First-principles data

compound & case & method & remark & energy relative to the polar o-phase (Pca2_1) [meV per formula unit] \\
\hline
V-doped nonpolar orthorhombic HfO$_2$ (Pbcn) with 12.5% V and 3.12% compensating vacancies, both as fractions of the cation sites & stress-free, one quasi-random Hf27V4O64 cell & HSE06 on r2SCAN+rVV10 geometries & not checked against measurements & -36.4 \\
antipolar orthorhombic Pbca Hf$_{0.5}$Zr$_{0.5}$O$_2$ with a tin cation fraction of 6.25% & stress-free, one quasi-random Hf15Zr15Sn2O64 cell & DFT-PBEsol & not checked against measurements & -12.6 \\